Calculated properties

MACE-MPA-0 (machine-learned potential) gives RuCo5 in P-62m, no. 189 a bulk modulus B of 206 GPa.
MACE-MPA-0 (machine-learned potential) gives Au3InSbBi in P21/m, no. 11 a bulk modulus B of 47 GPa.
SevenNet-l3i5 (machine-learned potential) gives GeSc2Se2Te2 in R-3m, no. 166 a bulk modulus B of 13 GPa.
r²SCAN gives Hf4MoGe3 in I4/mcm, no. 140 a bulk modulus B of 159 GPa.
PET-OMAD-S (machine-learned potential) predicts that zirconium monotelluride (ZrTe) in P-6m2, no. 187 has a bulk modulus B of 100 GPa.
rev-vdW-DF2 gives sulfurous anhydride (SO2) in P42/mnm, no. 136 a bulk modulus B of 139 GPa.
PET-MAD-S 1.6 (machine-learned potential) predicts that CsNa2VO4 in I-42m, no. 121 has a bulk modulus B of 46 GPa.
GFN1-xTB (tight binding) predicts that B3N2As in R32 (remark: doubtful: it relaxed to a cell whose proportions differ from the given one's by over 8%) has a bulk modulus B of 75 GPa.
MACE-MPA-0 (machine-learned potential) predicts that Sr2LuNbO6 in C2/m has a bulk modulus B of 137 GPa.
PET-OMat-S (machine-learned potential) gives MnFe2CoNi in P4mm, no. 99 a bulk modulus B of 128 GPa.
PET-OMat-S (machine-learned potential) gives ScTiFe2C in P4/mmm, no. 123 a bulk modulus B of 142 GPa.
HSE predicts that Ti3SiGe in Cmcm, no. 63 has a bulk modulus B of 137 GPa.